Simulation summary

We ran PBE0 on cadmium at the aluminum position (site 3 of 4) in Al2GaScN4 (Pmm2) (doped with 25% cadmium) (remark: doubtful) and found that its total spin moment ms of the cell is 0.248 Bohr magnetons and its largest on-site spin moment is 0.089 Bohr magnetons.

We ran MS2 on the (110) face of ferrite (Fe) (10.0 Å thick layer) (remark: doubtful: it includes the strain energy of another functional's geometry) and found that its E_surf is 2.91 J/m². Experiment gives Fe (α (bcc), Im-3m) a mean surface energy of 2.2 J/m².

We ran LDA on VTiHfN3 (P3m1) (remark: doubtful: it includes the strain energy of another functional's geometry) and found that its ΔHf is -2.11 eV per atom.

When the (010) face of La2OS2 (Pnma) (8.1 Å thick layer) is calculated with SevenNet-l3i5 (machine-learned potential), the E_surf is 0.83 J/m².